According to DFT-HSE06, a Si dangling bond (backed by two O and one Si) with P in place of the Si near the interface of SiO2 on Si(001) (model 2) (0.9 Å into the amorphous SiO2 from interface 1) (remark: one site in one model) has a net spin polarization N↑ − N↓ in charge state 0 of 0.00 μB, a closest-neighbor bond length of the P atom, to O, charge state 0 of 1.625 Å and an IAO partial charge on P (charge state 0) of 0.91 e.